r²SCAN molecular dynamics gives one impact of a neutral 50 eV Ar atom on p(2×2)-reconstructed clean Si(100) with buckled dimers (impact at θ<sub>i</sub> = 55°, aimed 0.80 Å off the topmost Si and 1.31 Å off Si lying 1.4 Å below the top, slab held at 0 K, depths counted downward from the highest host atom, negative above it) (remark: one trajectory, not a mean) a gain in potential energy (at 490.4 fs) of 9.38 eV.

PBE0-D3(BJ)/SMD//B3LYP-D4 with 12 explicit outer waters predicts that aqueous complex formation ([Zn(H<sub>2</sub>O)<sub>6</sub>]^2+ + C<sub>2</sub>H<sub>6</sub>O<sub>7</sub>P<sub>2</sub>^2- = [Zn(C<sub>2</sub>H<sub>6</sub>O<sub>7</sub>P<sub>2</sub>)(H<sub>2</sub>O)<sub>4</sub>] + 2 H<sub>2</sub>O) (ligand, in any protonation state: 1-hydroxyethane-1,1-diphosphonate) (remark: the same calculation in ωB97M-V/SMD missed its lab check; the method's mean absolute error on like measurements is 3.3 log units) has a log10 of the binding constant at 25 °C of 7.3.

PBEsol on r²SCAN geometries predicts that the recoil ejection of H from the surface of AlN(0001) fully capped at the top Al atoms by NH<sub>2</sub> (three in four) and NH<sub>3</sub> (one in four) (hydrogen at the very top of the slab, attached through 1 H–N bond, recoiling perpendicularly outward, 0 K, 1.00 nm² cell) (remark: not checked against measurements) has a frozen-atom removal energy (to take neutral H far away with every atom frozen) of 5.25 eV.

LAK on r²SCAN geometries predicts that an In atom (bonded to 6 O at 2.10 to 2.45 Å) in amorphous In-Ga-O with In:Ga = 2:1 (defect-free, melt-quenched sample 7) (remark: such values missed their lab check, which had only other elements; a learned potential made the glass) has a quadrupole coupling C_Q of ¹¹⁵In of 220 MHz.

PBEsol predicts that a hafnium-for-zirconium substitution (Hf<sub>Zr</sub>) in rock-salt ZrN (remark: not checked against measurements) has a change in formation energy at a hydrostatic volume change of -1.5% of -19 meV, a change in formation energy at a hydrostatic volume change of +1.5% of 18 meV, a change in formation energy at -2% biaxial strain in the (001) plane of -44 meV, a change in formation energy at +2% biaxial strain in the (001) plane of 37 meV, a change in formation energy at -1% strain under uniaxial stress along [100] of -9 meV and a change in formation energy at +1% strain under uniaxial stress along [100] of 8 meV.

HSE06 on r²SCAN+rVV10 geometries gives ML PbS (structure type: SnS) (geometry optimization started from a polar phase) (remark: not checked against measurements; it has no polar well) a valence band maximum relative to the vacuum above (at 0.80 of the way from Γ to Y) of -4.773 eV and a conduction band minimum relative to the vacuum above (at 0.84 of the way from Γ to X) of -2.405 eV.

RPBE//rev-vdW-DF2 predicts that Al(CH<sub>3</sub>)<sub>3</sub>* + NiCl<sub>2</sub>* → Al(CH<sub>3</sub>)<sub>3</sub>Cl* + NiCl* on Ni<sub>2</sub>Al<sub>3</sub>(10-11) (Al termination) (remark: further bonds break past the saddle) has an activation barrier from the separately adsorbed reactants of 0.91 eV.

r²SCAN predicts that wurtzite AlN with 4.17% Mg and 4.17% Ge on the cation sublattice (stress-free, one Al<sub>44</sub>Mg<sub>2</sub>Ge<sub>2</sub>N<sub>48</sub> SQS, most favourable unconstrained ferroelectric reversal path identified in a cell of 48 f.u.) (remark: not checked against measurements) has a switching barrier of 87.6 meV per formula unit.